DFT results

2×1-reconstructed clean Si(001) surface at +1.5% biaxial in-plane strain, neutral N atom on Si's site, cell cross-section 2.44 nm² parallel to the surface | RPBE//r2SCAN+rVV10 (remark: r2SCAN+rVV10 missed its lab check; includes a rearrangement of the surface; the dopant has lost some of that site's bonds) | segregation energy from the ninth atomic layer to the second atomic layer (negative if favourable) -1.02 eV
Cl-covered Ge(001)-2×1, neutral N atom on Ge's site, 1.28 nm² cell | r2SCAN+rVV10 (remark: this method missed its lab check; includes a rearrangement of the surface) | segregation energy from the ninth atomic layer to the second atomic layer (negative if favourable) -0.77 eV | segregation energy from the ninth atomic layer to the third atomic layer (between the dimer rows) (negative if favourable) 0.21 eV | segregation energy from the ninth atomic layer to the fourth atomic layer (between the dimer rows) (negative if favourable) 0.15 eV